{"compound": "Ag at the coincidence interface of Mo(110) with Ru(0001)", "system": "one solute atom per 1.05 nm², matched at 15:16 surface cells, rotated by 24.7°, Ru strained by 3% and 0.9%", "method": "RPBE", "remark": "the same calculation in r2SCAN missed its lab check; an idealized interface, with no sites tried inside the Ru", "change in ideal work of separation per segregant atom, Rice-Wang thermodynamic model, segregant on the Mo fracture surface (negative if embrittling) [eV]": -1.47}
{"compound": "bare CoSi2(111), ending in a Si-Co-Si trilayer", "system": "ordered monolayer of the phosphonic acid C18H39O3P (R-PO(OH)2 → RPO3H* + ½ H2, R = octadecyl), 3.28 molecules per nm², 2 per cell", "method": "rev-vdW-DF2", "remark": "this kind of calculation missed its lab check; such tilts were far too large", "average chain tilt angle with respect to the surface normal [deg]": 54.5}
{"compound": "a 6-layer stack of MoS2 in AbA BcB CaC AbA CaC AbA stacking", "system": "sites lettered from the bottom, anions in capitals", "method": "LDA", "remark": "not checked against measurements", "avg. ESP at layer 2 atoms minus avg. ESP at layer 1 atoms (bottom-up numbering) [mV]": -69.0, "avg. ESP at layer 3 atoms minus avg. ESP at layer 2 atoms (bottom-up numbering) [mV]": -83.1, "avg. ESP at layer 4 atoms minus avg. ESP at layer 3 atoms (bottom-up numbering) [mV]": -80.1, "avg. ESP at layer 5 atoms minus avg. ESP at layer 4 atoms (bottom-up numbering) [mV]": 78.9, "avg. ESP at layer 6 atoms minus avg. ESP at layer 5 atoms (bottom-up numbering) [mV]": -95.1}
{"compound": "a-In–Ga–Zn–O with cation ratio In:Ga:Zn = 3:1:1", "system": "O atom (bonded to 3 In and 1 Zn; 3.63 Å from the defect) at an O vacancy holding one H (charge -1; as H on metal; the missing O was bonded to 2 In and 2 Zn; nearest metals Zn at 1.8 Å, Zn at 1.9 Å, In at 2.1 Å, In at 2.6 Å and Zn at 3.7 Å)", "method": "LAK on r2SCAN geometries", "remark": "such values missed their lab check; a learned potential made the glass; it may ionize in a larger cell; metals trap two of the electrons, and in HSE06 such forms are almost never as stable as charge +1", "¹⁷O quadrupolar coupling constant C_Q [MHz]": 1.40}
{"compound": "cleavage of oxygen from surface-bound CH₃C(CH)O, with CH₃CCH and O both staying adsorbed, on NiAl(100) terminated by aluminum", "method": "harmonic transition-state theory on rev-vdW-DF2", "remark": "this method missed its lab check on barriers; the surface itself rearranges", "200 °C forward rate constant, log10(k/s⁻¹)": 6.5, "300 °C forward rate constant, log10(k/s⁻¹)": 7.5, "400 °C forward rate constant, log10(k/s⁻¹)": 8.1, "lg(k_rev/s⁻¹) at 300 °C, site-normalised, unit coverages": 0.3}
{"compound": "a-Al₂O₃ (7.2 F/nm²)", "system": "As atom (bonded to 3 H, and to Al of the surface) of intact adsorbed AsH3, adsorbate coverage of 0.90 per nm²", "method": "r2SCAN ΔSCF on r2SCAN+rVV10 geometries", "remark": "its lab check passed, but had no case like this; one small patch, and a learned potential made the glass; the surface is metastable, as it has a lower form; its calibration, in a metal, may not carry over", "As 3d5/2 core ionization energy (relative to the vacuum level of the surface with no adsorbate, calibrated using one experimental peak) [eV]": 50.09}
{"compound": "amorphous-phase Ga₂O₃", "system": "O atom (bonded to 3 Ga; 2.55 Å from the defect) at an O vacancy holding one H (charge +1; as H on metal; the missing O was bonded to 3 Ga; nearest metals Ga at 1.9 Å, Ga at 2.2 Å, Ga at 2.6 Å, Ga at 2.7 Å and Ga at 2.9 Å)", "method": "HSE06 on r2SCAN geometries", "remark": "such values missed their lab check; a learned potential made the glass", "¹⁷O quadrupolar coupling constant C_Q [MHz]": 5.36}
{"compound": "substitutional fluorine impurity (F_O) in amorphous In-Ga-Zn-O of composition In:Ga:Zn = 2:1:1", "method": "HSE06 (relaxed in HSE06)", "remark": "a learned potential made the glass; not checked against measurements", "standard deviation over sites of the Fermi level, counted upwards from the conduction band minimum, at which the ion takes two electrons and parts into a neutral O vacancy and a distant ion (charge +1) [eV]": 0.11}
{"compound": "gas-phase protolysis Rh(hfac)(CO)2 + CH3CH(CH3)OH → Rh(CH3CH(CH3)O)(CO)2 + Hhfac", "system": "Hhfac: hexafluoroacetylacetone (enol), hfac: hexafluoroacetylacetonate", "method": "r2SCAN-D4//ωB97X-D3(BJ)", "remark": "the same calculation in ωB97M-V missed its lab check on activation energies; a lower saddle may exist", "enthalpic barrier at 298 K from infinitely separated reactants along the singlet reaction path [kJ mol⁻¹]": 132.7}
{"compound": "bare Re(0001)", "system": "reaction H2O → OH* + H* (dissociative adsorption), 1.05 nm² cell", "method": "RPBE//r2SCAN+rVV10", "remark": "not checked against measurements", "reactant adsorption energy (negative if bound) [eV]": -0.17, "ΔE_rxn from the separated reactants to the product [eV]": -0.73}
{"compound": "amorphous InGaZnO₄ surface with 6.9 OH groups per nm²", "system": "band of the Al-C stretch of CH3 bonded to Al (mixed with the skeletal bend at Al bonded to C and three O; rock of CH3 bonded to Al; one mode per cell) at the reacting site before the step O-AlMe(OiPr)* + H2O → O-Al(OH)(OiPr)* + CH4 (earlier: AlMe2(OiPr) monomer binds at O-H and loses Me as CH4), simulation cell of 1.2 nm²", "method": "r2SCAN+rVV10", "remark": "one small patch, and a learned potential made the glass", "mean bond length ⟨r⟩ of the stretching bonds [angstrom]": 1.944, "longitudinal interatomic force constant (Cartesian IFC) of the bond [eV/Å²]": 12.8, "band composition (share of the assigned motion) [%]": 38}
{"compound": "reaction NiCp2(g) + 25 O3(g) → Ni(s) + 10 CO2(g) + 25 O2(g) + 5 H2O(g)", "method": "RPBE//rev-vdW-DF2", "remark": "this method missed its lab check, putting depositions too far uphill", "reaction energy (electronic) [eV]": -89.79, "reaction free energy at 200 °C with each gas at 1 bar [eV]": -98.84, "reaction free energy at 300 °C with each gas at 1 bar [eV]": -100.84, "reaction free energy at 400 °C with each gas at 1 bar [eV]": -102.78}